DFT results

Task: estimate the r²SCAN result for aluminum substituting for a threefold-coordinated silicon atom bonded to three nitrogen atoms close to the interface of SiO2 on Si3N4 (a-Si3N4 side of interface 1, d = 2.0 Å) (remark: one site in one model; a metastable level in HSE06; the glass itself may hold the carrier; includes a wider rearrangement of the stack; the same calculation in HSE06 missed its lab check).
Answer: transition level above valence band of amorphous Si3N4 (+2/+1) 0.10 eV